Computed values

crystal  symmetry  functional  enthalpy of formation [eV per atom]
YSbCl3  #147  r2SCAN+rVV10  -2.1
Li3Nb2WO6  #2  DFT (r2SCAN)  -2.4
Y7MoSi8O28  #1  HSEsol  -3.3
Cs4Pt3O3(TeO3)2  #157  r2SCAN+rVV10  -1.2
NaSr4SnSe2S2  #111  DFT (r2SCAN)  -1.9
NbMo2O8  #12  r2SCAN+rVV10  -2.3
Mo6Ga2Ge7  #148  DFT (r2SCAN)  0.1
TiTe  #194  DFT (r2SCAN)  -0.8
K2Ir2Pt2GaAs3  C2  DFT (r2SCAN)  -0.5
Bi23MoAs8Te23Se  #1  r2SCAN+rVV10  -0.1
Zr7C6  #12  DFT (r2SCAN)  -1.0
ScH2Br  Pca21  DFT (r2SCAN)  -1.0
Cd3SnP2Se2  #115  DFT (r2SCAN)  -0.5
CeThTi6O16  #8  DFT (r2SCAN)  -3.4
Tm(HCO2)3  #160  r2SCAN+rVV10  -1.6
Zr3Bi  #63  DFT (r2SCAN)  -0.3